Computed values

formula, space group, system, method, valence band maximum below the vacuum level [eV], experiment
Rb2VCl4Br2, I4/mmm, "(101) surface, 11.5 Å film", HSE06, 7.10, -
TlAlPo₂(101) surface, #140, 5.4 Å slab, HSE12, 5.05, -
InSb, P42/mnm, "(001) surface, 11.6 Å film", GAM, 4.45, InSb (F-43m): ionisation energy 4.77 eV
TiGa2F8, C2/m, "(010) surface, 10.3 Å film", HSE06, 7.49, -
Tl₂ZnF₄(100) surface, #139, 10.3 Å slab, optB86b-vdW, 6.27, -
InAl₂As₃(010) surface, #9, 12.3 Å slab, AM05, 5.03, -
ScOCl, -, sheet, mTASK, 9.03, -
Sn₃GeSe₄(010) surface, #13, 16.6 Å slab, PBEsol, 4.42, -
LaInOSe₂(101) surface, #129, 7.8 Å slab, PBEsol, 4.15, -
Lu₂ZrO₅(001) surface, #63, 10.7 Å slab, r2SCAN, 4.74, -
V₂O₅, #14, "ultrathin sheet, 2-layer-thick film", N12, 8.75, -
RbInPo(001) surface, #63, 5.5 Å slab, HSE06, 3.66, -
HgGa₄As₄S(11-20) surface, #160, 8.0 Å slab, r2SCAN, 5.47, -
MgZn₂S₃(100) surface, #119, 3.8 Å slab, r2SCAN+D4, 6.52, -
KGaPo₂(101) surface, #140, 11.0 Å slab, r2SCAN, 4.68, -
Cs₂CeI₆(111) surface, #225, 20.3 Å slab, PBEsol, 5.76, -
Sc₂Se₃(010) surface, #11, 9.5 Å slab, r2SCAN+D3(BJ)-ATM, 5.85, -
InAl₂NP₂(100) surface, #44, 3.8 Å slab, HSE06, 6.38, -
WN₂(10-11) surface, #181, 15.8 Å slab, rev-vdW-DF2, 5.48, -
CsAgTeCl6, P312, "(11-20) surface, 10.4 Å film", LDA, 6.31, -
RhPSe(110) surface, #198, 8.2 Å slab, AM05, 4.41, -
cubic Rb₂PdI₆(111) surface, -, 19.1 Å slab, LAK, 5.71, -
TlHBr₂, -, "(100) slab, thickness: approx. 7 Å, indexing: ordered cell", r2SCAN, 6.31, -
BaCaPb(001) surface, #129, 8.4 Å slab, LDA, 2.31, -